Crystal; Space group; System; Method; Result
TiBrCl; P4/nmm, tetragonal; (100) surface, 11.0 Å film; LDA; ionisation energy 4.13 eV
ThCoSi₃; I4mm, tetragonal; (100) surface, 10.3 Å film; SevenNet-l3i5 (machine-learned potential); specific surface energy 1.16 J/m^2